DFT results

Q: What does r2SCAN give for an O atom (bonded to 1 In, 1 Ga and 2 Zn; 3.26 Å from the defect) at an O vacancy (charge +2; the missing O was bonded to 2 Ga and 1 Zn; nearest metals Ga at 1.9 Å, Zn at 2.1 Å, Ga at 2.6 Å, Ga at 3.2 Å and Zn at 3.3 Å) in amorphous In-Ga-Zn-O (In:Ga:Zn = 1:3:2) (remark: such values missed their lab check; a learned potential made the glass)?
A: The ¹⁷O C_Q is 3.75 MHz and the EFG asymmetry parameter η is 0.53.

Q: What does LAK on r²SCAN geometries give for an O atom (bonded to 3 Ga; 2.50 Å from the defect) at interstitial H (charge -1; as H on metal; nearest metals Ga at 1.6 Å, Ga at 2.5 Å, Ga at 3.0 Å, Ga at 3.2 Å and Ga at 3.3 Å) in amorphous form of Ga2O3 (remark: such values missed their lab check; a learned potential made the glass; usually not the lowest form at this charge; includes a lasting rearrangement of the glass)?
A: The ¹⁷O C_Q is 6.09 MHz.

Task: estimate the LAK on r²SCAN geometries result for an O atom (bonded to 4 Zn at 1.89 to 2.03 Å) in amorphous indium-zinc oxide (2:1 In:Zn) (no defects, quench #6) (remark: such values missed their lab check; a learned potential made the glass).
Answer: ¹⁷O C_Q 3.11 MHz

Task: estimate the LAK on r²SCAN geometries result for an O atom (bonded to 2 In, 1 Ga and 1 Zn; 3.50 Å from the defect) at an O vacancy (charge +2; the missing O was bonded to 1 In, 1 Ga and 1 Zn; nearest metals Ga at 2.2 Å, In at 2.5 Å, Zn at 2.6 Å, In at 3.1 Å and Ga at 3.5 Å) in amorphous In-Ga-Zn-O (In:Ga:Zn = 3:2:1) (remark: such values missed their lab check; a learned potential made the glass).
Answer: ¹⁷O C_Q -2.62 MHz